DFT results

hybrid DFT (HSE06) run on tetragonal P42/nmc phase of Hf0.5Zr0.5O2 with Y (6.25% of cation sites) and Gd (6.25% of cation sites), charge-balanced by vacancies on 3.12% of the O sublattice, fully relaxed, single Hf14Zr14Y2Gd2O62 SQS (remark: not checked against measurements; the tetragonal cell is distorted, and is tetragonal only on average; nearer to cubic than to tetragonal; 4f levels left out) finished: calculated VBM–CBM gap (counting any defect levels) = 5.65 eV
HSE06 on r2SCAN+rVV10 geometries run on Ca-doped orthorhombic Pbcn HfO2 with 3.12% of cation sites doped and charge-compensating O vacancies on 1.56% of O sites, Hf31CaO63 SQS supercell, one configuration, matched to the polar phase's (001) plane at -3% biaxial strain, own lowest-energy orientation (remark: not checked against measurements) finished: calculated VBM–CBM gap (counting any defect levels) = 5.19 eV
r2SCAN+rVV10 run on AlN (wurtzite), Be content 25% and Hf content 25% of cation sites, fully relaxed, single Al24Be12Hf12N48 SQS (remark: the same calculation in HSE06 missed its lab check) finished: calculated VBM–CBM gap (counting any defect levels) = 2.71 eV
HSE06 on r2SCAN+rVV10 geometries run on HfO2 with the monoclinic P21/c structure, Mg acceptors on 6.25% of the cation sublattice, O-site vacancies (3.12%) providing charge compensation, fully relaxed, single Hf30Mg2O62 SQS (remark: not checked against measurements) finished: calculated VBM–CBM gap (counting any defect levels) = 5.33 eV
DD-PBE0 on r2SCAN+rVV10 geometries run on perovskite CaTiO3 with 1 Al for Ti and 1 Nb for Ti in 8 formula units, lowest arrangement found, stress-free, space group P-1 (remark: not checked against measurements) finished: calculated VBM–CBM gap = 3.75 eV
hybrid DFT (HSE06) run on wurtzite GaN with Zn on 12.5% of the cation sites and Si on 12.5% of the cation sites, stress-free, one quasi-random Ga36Zn6Si6N48 cell (remark: this method missed its lab check) finished: calculated VBM–CBM gap (counting any defect levels) = 2.63 eV
HSE06 on r2SCAN+rVV10 geometries run on layered hexagonal (held flat) AlN with La on 16.7% of the cation sites, clamped to the wurtzite phase's (0001) plane at +1% biaxial strain, one quasi-random Al40La8N48 cell (remark: this method missed its lab check) finished: calculated VBM–CBM gap (counting any defect levels) = 3.20 eV
DFT (PBEsol) run on SrSnO3 with the perovskite structure, 0% biaxial strain in the (111) film plane, Pnma symmetry (remark: not checked against measurements) finished: calculated VBM–CBM gap = 2.00 eV
DD-PBE0 on r2SCAN+rVV10 geometries run on anatase cell of 8 TiO2 units with 4 Ga and 4 Sb occupying Ti positions, energetically most favorable arrangement found, stress-free cell (P2/c) (remark: not checked against measurements) finished: calculated VBM–CBM gap = 4.39 eV
HSE06 on r2SCAN+rVV10 geometries run on 4H phase of LaLuO3, relaxed to zero stress, P31c symmetry (remark: not checked against measurements; the 4H hexagonal cell is probably only metastable; the 4H hexagonal cell's phonons weren't tested; 4f levels left out) finished: calculated VBM–CBM gap = 5.64 eV
HSE06 on r2SCAN+rVV10 geometries run on wurtzite AlN with B on 16.7% of the cation sites, with the dopants filling whole columns along c, stress-free, Al40B8N48 cell, uniform polarization reversal through the layered hexagonal structure finished: calculated VBM–CBM gap (at the transition state) = 3.59 eV
r2SCAN+rVV10 run on rutile TiO2/SiO2 (001) superlattice, period: 2 + 2 cation planes, stress: zero, space group: P-421m (remark: not checked against measurements) finished: calculated VBM–CBM gap = 2.02 eV
HSE06 on r2SCAN+rVV10 geometries run on tetragonal (P42/nmc) Hf0.5Zr0.5O2 with Gd on 3.12% of the cation sites and Ta on 3.12% of the cation sites, stress-free, one quasi-random Hf15Zr15GdTaO64 cell (remark: not checked against measurements; 4f levels left out) finished: calculated VBM–CBM gap (counting any defect levels) = 5.60 eV
HSE06 on r2SCAN+rVV10 geometries run on polar orthorhombic HfO2 (space group 29) with cation-site Sr at 3.12% and compensating O vacancies on 1.56% of the O sublattice, ε = -1% (biaxial), (111) film, Hf31SrO63 SQS supercell, uniform P reversal along the tetragonal-mediated path (remark: the tetragonal structure is distorted) finished: calculated VBM–CBM gap (at the transition state) = 5.71 eV
HSE06 on r2SCAN+rVV10 geometries run on BaSnO3 with the perovskite structure, epitaxial (001) film, +2% in-plane biaxial strain, P4/mmm symmetry (remark: not checked against measurements) finished: calculated VBM–CBM gap = 2.25 eV
HSE06 on r2SCAN+rVV10 geometries run on Te-alloyed polar Pca2₁ ZrO2 with Te on 3.12% of cation sites, stress-free, one Zr31TeO64 SQS, homogeneous ferroelectric reversal, oxygen shifting across the cation planes via the Pbcm phase finished: calculated VBM–CBM gap (at the transition state) = 4.47 eV
hybrid DFT (HSE06) run on Hf0.5Zr0.5O2 in the polar orthorhombic Pca2_1 structure with La replacing 12.5% and Ge replacing 6.25% of the cations, charge-balanced by vacancies on 3.12% of the O sites, fully relaxed, single Hf13Zr13La4Ge2O62 SQS (remark: not checked against measurements; the polar phase is strongly distorted) finished: calculated VBM–CBM gap (counting any defect levels) = 5.38 eV
HSE06 on r2SCAN+rVV10 geometries run on Gd,Sc-codoped m-Hf0.5Zr0.5O2 (P21/c), 6.25% Gd and 6.25% Sc per cation site, compensating V_O on 3.12% of O sites, fully relaxed, single Hf14Zr14Gd2Sc2O62 SQS (remark: not checked against measurements; 4f levels left out) finished: calculated VBM–CBM gap (counting any defect levels) = 5.20 eV
HSE06 on r2SCAN+rVV10 geometries run on AlN (wurtzite), Zn content 12.5% and Zr content 12.5% of cation sites, zero stress, single Al36Zn6Zr6N48 SQS, lowest-energy unconstrained switching path found, 48 f.u. reversed finished: calculated VBM–CBM gap (at the transition state) = 2.76 eV
DD-PBE0 on r2SCAN+rVV10 geometries run on PrScO3 (praseodymium scandium oxide) (Pnma) (remark: 4f levels left out) finished: calculated VBM–CBM gap = 6.34 eV [expt.: band gap 4.74 eV]
r2SCAN+rVV10 run on HfO2 with the monoclinic P21/c structure, La acceptors on 6.25% of the cation sublattice, O-site vacancies (1.56%) providing charge compensation, Hf30La2O63 SQS supercell, one configuration, matched to the polar phase's (001) plane at -1% biaxial strain, own lowest-energy orientation (remark: not checked against measurements) finished: calculated VBM–CBM gap (counting any defect levels) = 4.13 eV
HSE06 on r2SCAN+rVV10 geometries run on Ca-Si codoped zincblende AlN with 12.5% and 12.5% of the cations replaced, respectively, fully relaxed, single Al36Ca6Si6N48 SQS (remark: this method missed its lab check) finished: calculated VBM–CBM gap (counting any defect levels) = 3.41 eV
r2SCAN+rVV10 run on a 3-layer stack of MoSi2N4 in AbBcBbA CaAbAaC AbBcBbA stacking, sites lettered from the bottom, anions in capitals (remark: not checked against measurements) finished: calculated VBM–CBM gap = 1.75 eV
HSE06 on r2SCAN+rVV10 geometries run on In/Nb co-substituted Pca2₁ HfO2 (In on 3.12% of cation sites, Nb on 3.12% of cation sites), stress-free, one Hf30InNbO64 SQS, homogeneous ferroelectric reversal, oxygen shifting across the cation planes via the Pbcm phase finished: calculated VBM–CBM gap (at the transition state) = 4.79 eV
DFT (PBEsol) run on In2S3 analogue of monolayer α-In2Se3, with +4% biaxial strain applied, after relaxing an initially polar structure, 4-fold metal sites below 6-fold metal sites (remark: not checked against measurements) finished: calculated VBM–CBM gap = 0.90 eV
HSE06 on r2SCAN+rVV10 geometries run on Y,Ce-codoped m-HfO2 (P21/c), 12.5% Y and 6.25% Ce per cation site, compensating V_O on 3.12% of O sites, fully relaxed, single Hf26Y4Ce2O62 SQS (remark: not checked against measurements) finished: calculated VBM–CBM gap (counting any defect levels) = 3.72 eV
HSE06 on r2SCAN+rVV10 geometries run on rutile TiO2 with 2 Al for Ti and 1 O vacancy in 8 formula units, lowest arrangement found, (110) film at -2% biaxial strain, space group Cm (remark: not checked against measurements) finished: calculated VBM–CBM gap = 3.83 eV
HSE06 on r2SCAN+rVV10 geometries run on polar orthorhombic HfO2 (space group 29) with cation-site B at 6.25% and compensating O vacancies on 1.56% of the O sublattice, zero stress, single Hf30B2O63 SQS, lowest-energy unconstrained switching path found, 32 f.u. reversed finished: calculated VBM–CBM gap (at the transition state) = 5.43 eV
DFT (PBEsol) run on O-deficient t-Hf0.25Zr0.75O2 (P42/nmc) with 1.56% of O sites vacant and uncompensated, fully relaxed, single Zr24Hf8O63 SQS (remark: not checked against measurements) finished: calculated VBM–CBM gap (counting any defect levels) = 1.29 eV
DFT (r2SCAN) run on Hf0.5Zr0.5O2 in the polar orthorhombic Pca2_1 structure with La replacing 6.25% and Ce replacing 3.12% of the cations, charge-balanced by vacancies on 1.56% of the O sites, fully relaxed, single Zr15Hf14La2CeO63 SQS (remark: not checked against measurements) finished: calculated VBM–CBM gap (counting any defect levels) = 2.31 eV
HSE06 on r2SCAN+rVV10 geometries run on Ce-alloyed polar Pca2₁ HfO2 with Ce on 6.25% of cation sites, +1% biaxially strained (111) film, disorder represented by a single Hf30Ce2O64 SQS, concerted polarization flip via Pbcm as the oxygens pass between cations from one side of their plane to the other finished: calculated VBM–CBM gap (at the transition state) = 3.87 eV
HSE06 on r2SCAN+rVV10 geometries run on rutile cell of 8 TiO2 formula units in which germanium replaces 1 of the titanium atoms, (110) epi layer, fully strained to IrO2, sp. gr. C1m1 (remark: not checked against measurements; for one orientation of the dopants) finished: calculated VBM–CBM gap = 3.54 eV